Simulation summary

When the pyrite-type rhodium dioxide(111) surface (film 8.3 angstroms in thickness) is calculated with WC (remark: doubtful: it includes the strain energy of another functional's geometry), the surface energy is 1.5 J/m2.
We ran HSE on a neutral H interstitial in Zr5Pb3 (P6_3/mcm, no. 193) (supercell of 32 atoms) and found that its density of states within about 0.4 eV of the Fermi level is 0.533 states/eV per atom.